First-principles data

We ran DFT (r2SCAN) on Au2CaSrBa [C2/m] and found that its mean atomic volume is 36 Å^3/atom. When GaRhMnTi [I-4m2] is calculated with DFT (r2SCAN), the average net Bader charge per Ti atom is 1.32 e, the average net Bader charge per Mn atom is 0.25 e, the average net Bader charge per Rh atom is -1.41 e and the average net Bader charge per Ga atom is -0.16 e.